Na$_{8}$PdBi$_{7}$Sb$_{2}$ (space group Pm), wavelength: 633, thickness: 10
functional: r2SCAN+rVV10
a*: 1
b* color value (+ yellow, − blue): 2
CIE 1976 a,b chroma: 2
solar absorptance of a flat surface: 32 %
visible light transmission (VLT) at 10 nm film thickness: 60 %
hyperbolic window width ΔE: 1.70 eV

Mg$_{2}$Ti$_{3}$CN$_{4}$ (space group R$\bar{3}$m)
functional: r2SCAN meta-GGA
bulk modulus: 225 GPa

Tl$_{2}$(OH)Cl (space group P2$_{1}$/m)
functional: vdW-DF-cx
magnetic moment: 0.0 μ_B/atom

TiSn2O4 (space group P42/mbc)
functional: r2SCAN+rVV10, averaged at 300 K
mean hole effective mass m$_{h}$*: 1.14 m_e

Cs2ZrI3Cl3 (space group R3m)
functional: HSE06 hybrid DFT
theoretical bandgap: 3.0 eV

CaBeGe (space group P4/nmm)
functional: r2SCAN+rVV10
E$_{f}$: -0.5 eV/atom

Ir$_{2}$AlGe$_{2}$ (space group P$\bar{3}$m1)
functional: DFT (PBEsol)
E$_{f}$: -0.4 eV/atom

SrTa2O2Cl8 (space group P4/nnc)
functional: r2SCAN+rVV10
E$_{f}$: -2.2 eV/atom

KHg$_{3}$ (space group Pm$\bar{3}$m)
functional: r2SCAN meta-GGA
E$_{f}$: -0.2 eV/atom
measured: KHg3 (phase not stated): formation enthalpy -0.217 eV/atom (298 K)

rhombohedral LaAlO$_{3}$ (space group R$\bar{3}$c), temperature: 400, grain: 20
functional: Boltzmann equation in r2SCAN
average κ$_{L}$ at 400 K (BTE, r2SCAN): 7.73 W m⁻¹ K⁻¹
lattice thermal conductivity along the least conductive direction at 400 K (BTE, r2SCAN): 7.27 W m⁻¹ K⁻¹
r2SCAN Boltzmann-transport lattice thermal conductivity anisotropy (highest/lowest direction) at 400 K: 1.19
mean fractional phonon linewidth at T = 400 K from r²SCAN Boltzmann transport calculations: 2.9 %
off-diagonal fraction κ$_{OD}$/κ$_{L}$ at 400 K (BTE, r2SCAN): 11 %
isotropically averaged lattice contribution to the thermal conductivity at 400 K for a crystallite size of 20 nm (Boltzmann equation, r2SCAN functional): 5.88 W m⁻¹ K⁻¹

Cs$_{3}$Cd$_{4}$As$_{4}$ (space group Pmm2)
functional: r2SCAN, from the Fermi surface
⟨ħω_p⟩: 1.98 eV

WMo$_{2}$Se$_{4}$S$_{2}$ (space group P$\bar{6}$m2)
functional: HSE06 hybrid DFT
theoretical bandgap: 1.1 eV

NaMg$_{4}$AlP$_{4}$ (space group C2/m)
functional: HSE06 hybrid DFT
theoretical lowest direct bandgap: 1.58 eV

tetragonal double perovskite WCdSr2O6
functional: r2SCAN meta-GGA
electron band mass: 3.17 m_e

AcPd$_{5}$P$_{3}$ (space group Cmcm)
functional: PBEsol, at 300 K with vibrations
atomic volume at 300 K with phonon contributions (PBEsol): 16.97 Å³/atom

Na2CdSn (space group P63/mmc)
functional: r2SCAN meta-GGA
modulus of rigidity (G): 21 GPa
Young's modulus of elasticity: 49 GPa

FeAu3 (space group P4/mmm)
functional: r2SCAN meta-GGA
net transport spin polarization along the majority-spin direction: 0.0 %
minimum plasma energy ħω_p over all directions: 3.34 eV
plasma frequency maximized over polarization directions: 4.66 eV
product of bulk resistivity and electron mean free path: 13.4 10⁻¹⁶ Ω m²
ρ$_{0λ}$ along the optimal transport axis: 11.2 10⁻¹⁶ Ω m²
highest ρλ among the transport axes: 21.6 10⁻¹⁶ Ω m²

Ta$_{2}$V$_{3}$Ga (space group Cmcm)
functional: r2SCAN meta-GGA
E$_{f}$: -0.2 eV/atom

Hf$_{2}$NbIn (space group P4/mmm)
functional: anisotropic Eliashberg theory in PBEsol
superconducting critical temperature T$_{c}$ (anisotropic Migdal–Eliashberg): 3.6 K

Na2AuBi (space group Cmcm)
functional: r2SCAN with spin-orbit coupling
signed inversion gap at the r2SCAN level (positive if normal, negative if inverted): 0.33 eV

Na$_{2}$(NO$_{2}$)(NO$_{3}$) (space group P1)
functional: r2SCAN meta-GGA
volumetric mass density: 2.14 g cm⁻³
energy above the convex hull of competing phases: 52 meV/atom
cohesive energy of the solid: 3.81 eV/atom

Ca$_{2}$AcAsO$_{6}$ (space group R3)
functional: DFT (PBEsol)
E$_{f}$: -2.7 eV/atom

Mg$_{7}$Si$_{3}$O$_{13}$ (space group P$\bar{4}$3n)
functional: r2SCAN+rVV10
static k value: 6

double perovskite Ba$_{2}$InTaO$_{6}$
functional: HSE06 hybrid DFT
theoretical lowest direct bandgap: 5.93 eV